DFT results

crystal, space group, system, method, result
Nb2Ti2V3Zn5, #187, -, isotropic Eliashberg theory in PBEsol, Tc (isotropic Migdal–Eliashberg) 0.9 K
AlTi4N5, I4/mmm, spin-orbit: if heavy, isotropic Eliashberg theory in r2SCAN, Tc (isotropic Migdal–Eliashberg) 16.0 K
C6Na, #166, -, isotropic Eliashberg theory in PBEsol, Tc (isotropic Migdal–Eliashberg) 22.0 K
Nb6SbSi, #210, -, isotropic Eliashberg theory in r2SCAN, Tc (isotropic Migdal–Eliashberg) 8.4 K
Al2GaIr8Sc4Sn, #123, -, isotropic Eliashberg theory in PBEsol, Tc (isotropic Migdal–Eliashberg) 0.0 K
LiIn4Se5, I4/m, -, isotropic Eliashberg theory in PBEsol, Tc (isotropic Migdal–Eliashberg) 2.5 K
Ge4Te5, #164, spin-orbit: if heavy, "Eliashberg theory (on r2SCAN's linear response, with PBEsol's spin-orbit correction)", "Tc (isotropic Migdal–Eliashberg) 3.1 K; anisotropic Eliashberg Tc (r2SCAN, with any spin-orbit correction) 4.3 K; EPC constant λ 0.81; logarithmic average phonon frequency ω_log in r2SCAN, including any spin-orbit correction 7.3 meV; Sommerfeld coefficient γ (r2SCAN, SOC-corrected where applicable) 14.79 mJ/(mol K²); clean-limit London penetration depth (r2SCAN, with any spin-orbit correction) 97 nm"
B4W3, #71, spin-orbit: if heavy, "Eliashberg theory (on r2SCAN's linear response, with PBEsol's spin-orbit correction)", "Tc (isotropic Migdal–Eliashberg) 11.4 K; anisotropic Eliashberg Tc (r2SCAN, with any spin-orbit correction) 11.9 K; EPC constant λ 1.01; logarithmic average phonon frequency ω_log in r2SCAN, including any spin-orbit correction 17.3 meV; Sommerfeld coefficient γ (r2SCAN, SOC-corrected where applicable) 11.37 mJ/(mol K²); clean-limit London penetration depth 43 nm"
C3V2W, #194, spin-orbit: if heavy, "Eliashberg theory (on r2SCAN's linear response, with PBEsol's spin-orbit correction)", "Tc (isotropic Migdal–Eliashberg) 0.0 K; anisotropic Eliashberg Tc (r2SCAN, with any spin-orbit correction) 0.0 K; EPC constant λ 0.24; logarithmic average phonon frequency ω_log in r2SCAN, including any spin-orbit correction 43.1 meV; Sommerfeld coefficient γ (r2SCAN, SOC-corrected where applicable) 4.13 mJ/(mol K²); λep⟨(ħω)²⟩ in r²SCAN, including any correction for spin–orbit coupling 679 meV²"
GeLiTe2, #166, spin-orbit: if heavy, "Eliashberg theory (on r2SCAN's linear response, with PBEsol's spin-orbit correction)", "Tc (isotropic Migdal–Eliashberg) 0.6 K; anisotropic Eliashberg Tc (r2SCAN, with any spin-orbit correction) 0.7 K; EPC constant λ 0.49; logarithmic average phonon frequency ω_log in r2SCAN, including any spin-orbit correction 9.4 meV; Sommerfeld coefficient γ (r2SCAN, SOC-corrected where applicable) 3.98 mJ/(mol K²); clean-limit London penetration depth (r2SCAN, with any spin-orbit correction) 66 nm"
NbTc2Ge, Fm-3m, -, isotropic Eliashberg theory in r2SCAN, Tc (isotropic Migdal–Eliashberg) 0.0 K
NNbZr, #123, spin-orbit: if heavy, isotropic Eliashberg theory in r2SCAN, Tc (isotropic Migdal–Eliashberg) 7.0 K
GeMo, #198, spin-orbit: if heavy, isotropic Eliashberg theory in r2SCAN, Tc (isotropic Migdal–Eliashberg) 9.6 K
CuNbTi, #129, spin-orbit: if heavy, isotropic Eliashberg theory in r2SCAN, Tc (isotropic Migdal–Eliashberg) 4.4 K
Ba4HgSi, P21/m, -, isotropic Eliashberg theory in PBEsol, Tc (isotropic Migdal–Eliashberg) 1.7 K
Cu3Nb4ScZr, #129, spin-orbit: if heavy, isotropic Eliashberg theory in r2SCAN, Tc (isotropic Migdal–Eliashberg) 12.4 K
AuSbTe, P3m1, -, isotropic Eliashberg theory in PBEsol, Tc (isotropic Migdal–Eliashberg) 2.0 K
Nb6OTa2, #139, spin-orbit: if heavy, "Eliashberg theory (on r2SCAN's linear response, with PBEsol's spin-orbit correction)", "Tc (isotropic Migdal–Eliashberg) 2.0 K; anisotropic Eliashberg Tc (r2SCAN, with any spin-orbit correction) 2.2 K; EPC constant λ 0.55; logarithmic average phonon frequency ω_log in r2SCAN, including any spin-orbit correction 16.7 meV; Sommerfeld coefficient γ (r2SCAN, SOC-corrected where applicable) 27.03 mJ/(mol K²); clean-limit London penetration depth (r2SCAN, with any spin-orbit correction) 50 nm"
Al2Ca3Si6Sr, #164, -, isotropic Eliashberg theory in r2SCAN, Tc (isotropic Migdal–Eliashberg) 3.3 K
CCaN2Nb2, #166, -, isotropic Eliashberg theory in r2SCAN, Tc (isotropic Migdal–Eliashberg) 0.0 K
BaIrSi3, I4mm, spin-orbit: if heavy, "Eliashberg theory (on r2SCAN's linear response, with PBEsol's spin-orbit correction)", "Tc (isotropic Migdal–Eliashberg) 1.5 K; anisotropic Eliashberg Tc (r2SCAN, with any spin-orbit correction) 1.6 K; EPC constant λ 0.50; logarithmic average phonon frequency ω_log in r2SCAN, including any spin-orbit correction 19.7 meV; Sommerfeld coefficient γ (r2SCAN, SOC-corrected where applicable) 6.30 mJ/(mol K²); clean-limit London penetration depth (r2SCAN, with any spin-orbit correction) 60 nm"
Si3Tc5, #123, -, isotropic Eliashberg theory in r2SCAN, Tc (isotropic Migdal–Eliashberg) 1.8 K
MoTi2Zn, #225, spin-orbit: if heavy, isotropic Eliashberg theory in r2SCAN, Tc (isotropic Migdal–Eliashberg) 7.5 K
Nb2In2N, P63/mmc, spin-orbit: if heavy, isotropic Eliashberg theory in r2SCAN, Tc (isotropic Migdal–Eliashberg) 10.4 K